a collision-limit estimate on ωB97M(2)//PBE0-D3(BJ) predicts that the gas-phase reaction NCl2 → NCl + Cl (remark: not checked against measurements) has a log10 of the upper limit to the high-pressure-limit rate constant (s⁻¹) at 200 °C of -4.6, a log10 of the upper limit to the high-pressure-limit rate constant (s⁻¹) at 300 °C of -1.0 and a log10 of the upper limit to the high-pressure-limit rate constant (s⁻¹) at 400 °C of 1.5.
a collision-limit estimate on CCSD(T)//PBE0-D3(BJ) gives the gas-phase reaction LaCp2(NHMe) → LaCp2 + NHMe (remark: not checked against measurements; a large T1 diagnostic) a log10 of the upper limit to the high-pressure-limit rate constant (s⁻¹) at 200 °C of -22.8, a log10 of the upper limit to the high-pressure-limit rate constant (s⁻¹) at 300 °C of -15.7 and a log10 of the upper limit to the high-pressure-limit rate constant (s⁻¹) at 400 °C of -10.7.
a collision-limit estimate on ωB97M(2)//PBE0-D3(BJ) gives the gas-phase reaction [Y(SiMe3)3]2 → 2 Y(SiMe3)3 (remark: not checked against measurements) a log10 of the upper limit to the high-pressure-limit rate constant (s⁻¹) at 200 °C of -18.7, a log10 of the upper limit to the high-pressure-limit rate constant (s⁻¹) at 300 °C of -11.6 and a log10 of the upper limit to the high-pressure-limit rate constant (s⁻¹) at 400 °C of -6.7.
a collision-limit estimate on ωB97M-V//PBE0-D3(BJ) predicts that the gas-phase reaction MgCp(vinyl) → MgCp + vinyl (remark: not checked against measurements) has a log10 of the upper limit to the high-pressure-limit rate constant (s⁻¹) at 200 °C of -17.0, a log10 of the upper limit to the high-pressure-limit rate constant (s⁻¹) at 300 °C of -10.9 and a log10 of the upper limit to the high-pressure-limit rate constant (s⁻¹) at 400 °C of -6.6.
a collision-limit estimate on ωB97M-V//PBE0-D3(BJ) predicts that the gas-phase reaction TiF4(OH2) → TiF4 + H2O (remark: not checked against measurements) has a log10 of the upper limit to the high-pressure-limit rate constant (s⁻¹) at 200 °C of 10.9, a log10 of the upper limit to the high-pressure-limit rate constant (s⁻¹) at 300 °C of 11.8 and a log10 of the upper limit to the high-pressure-limit rate constant (s⁻¹) at 400 °C of 12.4.
a collision-limit estimate on CCSD(T)//PBE0-D3(BJ) predicts that the gas-phase reaction Si(NHMe)4 → Si(NHMe)3 + NHMe (remark: not checked against measurements) has a log10 of the upper limit to the high-pressure-limit rate constant (s⁻¹) at 200 °C of -28.4, a log10 of the upper limit to the high-pressure-limit rate constant (s⁻¹) at 300 °C of -19.9 and a log10 of the upper limit to the high-pressure-limit rate constant (s⁻¹) at 400 °C of -13.9.
a collision-limit estimate on r2SCAN-D4//PBE0-D3(BJ) gives the gas-phase reaction AlH2Cl → AlHCl + H (remark: not checked against measurements) a log10 of the upper limit to the high-pressure-limit rate constant (s⁻¹) at 200 °C of -20.0, a log10 of the upper limit to the high-pressure-limit rate constant (s⁻¹) at 300 °C of -13.5 and a log10 of the upper limit to the high-pressure-limit rate constant (s⁻¹) at 400 °C of -9.0.
a collision-limit estimate on ωB97M(2)//PBE0-D3(BJ) predicts that the gas-phase reaction V(NtBu)F3 → V(NtBu)F2 + F (remark: not checked against measurements) has a log10 of the upper limit to the high-pressure-limit rate constant (s⁻¹) at 200 °C of -38.6, a log10 of the upper limit to the high-pressure-limit rate constant (s⁻¹) at 300 °C of -28.7 and a log10 of the upper limit to the high-pressure-limit rate constant (s⁻¹) at 400 °C of -21.7.
a collision-limit estimate on CCSD(T)//PBE0-D3(BJ) gives the gas-phase reaction In(CF3)Cl2 → InCl2 + CF3 (remark: not checked against measurements) a log10 of the upper limit to the high-pressure-limit rate constant (s⁻¹) at 200 °C of -7.0, a log10 of the upper limit to the high-pressure-limit rate constant (s⁻¹) at 300 °C of -2.6 and a log10 of the upper limit to the high-pressure-limit rate constant (s⁻¹) at 400 °C of 0.4.
a collision-limit estimate on ωB97M(2)//PBE0-D3(BJ) gives the gas-phase reaction Ge(NCO)4 → Ge(NCO)3 + NCO (remark: not checked against measurements) a log10 of the upper limit to the high-pressure-limit rate constant (s⁻¹) at 200 °C of -25.8, a log10 of the upper limit to the high-pressure-limit rate constant (s⁻¹) at 300 °C of -17.8 and a log10 of the upper limit to the high-pressure-limit rate constant (s⁻¹) at 400 °C of -12.2.
a collision-limit estimate on r2SCAN-D4//PBE0-D3(BJ) predicts that the gas-phase reaction LuBr3 → LuBr2 + Br (remark: not checked against measurements) has a log10 of the upper limit to the high-pressure-limit rate constant (s⁻¹) at 200 °C of -32.2, a log10 of the upper limit to the high-pressure-limit rate constant (s⁻¹) at 300 °C of -23.6 and a log10 of the upper limit to the high-pressure-limit rate constant (s⁻¹) at 400 °C of -17.5.
a collision-limit estimate on ωB97M-V//PBE0-D3(BJ) gives the gas-phase reaction InMe2(nBu) → InMe2 + nBu (remark: not checked against measurements) a log10 of the upper limit to the high-pressure-limit rate constant (s⁻¹) at 200 °C of -8.3, a log10 of the upper limit to the high-pressure-limit rate constant (s⁻¹) at 300 °C of -3.4 and a log10 of the upper limit to the high-pressure-limit rate constant (s⁻¹) at 400 °C of 0.0.
a collision-limit estimate on ωB97M(2)//PBE0-D3(BJ) gives the gas-phase reaction PMe2Br → PMe2 + Br (remark: not checked against measurements) a log10 of the upper limit to the high-pressure-limit rate constant (s⁻¹) at 200 °C of -16.0, a log10 of the upper limit to the high-pressure-limit rate constant (s⁻¹) at 300 °C of -10.3 and a log10 of the upper limit to the high-pressure-limit rate constant (s⁻¹) at 400 °C of -6.4.
a collision-limit estimate on r2SCAN-D4//PBE0-D3(BJ) predicts that the gas-phase reaction GaCl2(OMe) → GaCl(OMe) + Cl (remark: not checked against measurements) has a log10 of the upper limit to the high-pressure-limit rate constant (s⁻¹) at 200 °C of -27.3, a log10 of the upper limit to the high-pressure-limit rate constant (s⁻¹) at 300 °C of -19.6 and a log10 of the upper limit to the high-pressure-limit rate constant (s⁻¹) at 400 °C of -14.1.
a collision-limit estimate on r2SCAN-D4//PBE0-D3(BJ) gives the gas-phase reaction ZrFCl3 → ZrFCl2 + Cl (remark: not checked against measurements) a log10 of the upper limit to the high-pressure-limit rate constant (s⁻¹) at 200 °C of -36.4, a log10 of the upper limit to the high-pressure-limit rate constant (s⁻¹) at 300 °C of -27.1 and a log10 of the upper limit to the high-pressure-limit rate constant (s⁻¹) at 400 °C of -20.5.
a collision-limit estimate on PBE0-D3(BJ) predicts that the gas-phase reaction Ru(EtCp)Et(CO)2 → Ru(EtCp)Et(CO) + CO (remark: not checked against measurements) has a log10 of the upper limit to the high-pressure-limit rate constant (s⁻¹) at 200 °C of 0.3, a log10 of the upper limit to the high-pressure-limit rate constant (s⁻¹) at 300 °C of 3.3 and a log10 of the upper limit to the high-pressure-limit rate constant (s⁻¹) at 400 °C of 5.5.
a collision-limit estimate on r2SCAN-D4//PBE0-D3(BJ) gives the gas-phase reaction SiF(NMe2)3 → Si(NMe2)3 + F (remark: not checked against measurements) a log10 of the upper limit to the high-pressure-limit rate constant (s⁻¹) at 200 °C of -55.0, a log10 of the upper limit to the high-pressure-limit rate constant (s⁻¹) at 300 °C of -42.3 and a log10 of the upper limit to the high-pressure-limit rate constant (s⁻¹) at 400 °C of -33.4.
a collision-limit estimate on PBE0-D3(BJ) predicts that the gas-phase reaction WCl3 → WCl2 + Cl (remark: not checked against measurements; a ground state's spin is unsure) has a log10 of the upper limit to the high-pressure-limit rate constant (s⁻¹) at 200 °C of -30.3, a log10 of the upper limit to the high-pressure-limit rate constant (s⁻¹) at 300 °C of -22.1 and a log10 of the upper limit to the high-pressure-limit rate constant (s⁻¹) at 400 °C of -16.3.
a collision-limit estimate on PBE0-D3(BJ) predicts that the gas-phase reaction PdCl2(tmeda) → PdCl2 + tmeda (tmeda: tetramethylethylenediamine) (remark: not checked against measurements; spin-orbit coupling is treated only roughly) has a log10 of the upper limit to the high-pressure-limit rate constant (s⁻¹) at 200 °C of -13.1, a log10 of the upper limit to the high-pressure-limit rate constant (s⁻¹) at 300 °C of -7.4 and a log10 of the upper limit to the high-pressure-limit rate constant (s⁻¹) at 400 °C of -3.4.
a collision-limit estimate on CCSD(T)//PBE0-D3(BJ) predicts that the gas-phase reaction ReI2 → ReI + I (remark: not checked against measurements; a ground state's spin is unsure) has a log10 of the upper limit to the high-pressure-limit rate constant (s⁻¹) at 200 °C of -18.6, a log10 of the upper limit to the high-pressure-limit rate constant (s⁻¹) at 300 °C of -12.4 and a log10 of the upper limit to the high-pressure-limit rate constant (s⁻¹) at 400 °C of -8.1.
a collision-limit estimate on PBE0-D3(BJ) predicts that the gas-phase reaction PdCp(allyl) → PdCp + allyl (remark: not checked against measurements; a structure keeps a stray imaginary mode) has a log10 of the upper limit to the high-pressure-limit rate constant (s⁻¹) at 200 °C of -12.2, a log10 of the upper limit to the high-pressure-limit rate constant (s⁻¹) at 300 °C of -6.5 and a log10 of the upper limit to the high-pressure-limit rate constant (s⁻¹) at 400 °C of -2.6.
a collision-limit estimate on PBE0-D3(BJ) gives the gas-phase reaction Ag(dmamp) → Ag + dmamp (dmamp: 1-dimethylamino-2-methyl-2-propoxo) (remark: not checked against measurements) a log10 of the upper limit to the high-pressure-limit rate constant (s⁻¹) at 200 °C of -3.4, a log10 of the upper limit to the high-pressure-limit rate constant (s⁻¹) at 300 °C of 0.2 and a log10 of the upper limit to the high-pressure-limit rate constant (s⁻¹) at 400 °C of 2.7.
a collision-limit estimate on ωB97M-V//PBE0-D3(BJ) gives the gas-phase reaction VOF3 → VOF2 + F (remark: not checked against measurements) a log10 of the upper limit to the high-pressure-limit rate constant (s⁻¹) at 200 °C of -33.0, a log10 of the upper limit to the high-pressure-limit rate constant (s⁻¹) at 300 °C of -24.2 and a log10 of the upper limit to the high-pressure-limit rate constant (s⁻¹) at 400 °C of -17.9.
a collision-limit estimate on CCSD(T)//PBE0-D3(BJ) gives the gas-phase reaction AlCl2(NiPr2) → AlCl2 + NiPr2 (remark: not checked against measurements) a log10 of the upper limit to the high-pressure-limit rate constant (s⁻¹) at 200 °C of -22.5, a log10 of the upper limit to the high-pressure-limit rate constant (s⁻¹) at 300 °C of -15.1 and a log10 of the upper limit to the high-pressure-limit rate constant (s⁻¹) at 400 °C of -9.8.